Calculated properties

gaseous Hf(MeCp), name: (methylcyclopentadienyl)hafnium by ωB97M-V//ωB97X-D3(BJ) (remark: a ground state's spin is unsure; more diffuse functions might bind the anion more) -> negative-ion energy change on relaxing from the neutral's geometry -0.03 eV
gaseous NbCl5(PH3), name: pentachloro(phosphine)niobium by ωB97M-V//ωB97X-D3(BJ) -> negative-ion energy change on relaxing from the neutral's geometry -0.40 eV
gaseous CuH2, name: copper dihydride by ωB97M-V//ωB97X-D3(BJ) -> negative-ion energy change on relaxing from the neutral's geometry -0.88 eV
gaseous RuH(PF3), name: hydrido(trifluorophosphine)ruthenium by ωB97M-V//ωB97X-D3(BJ) (remark: spin-contaminated) -> negative-ion energy change on relaxing from the neutral's geometry -0.53 eV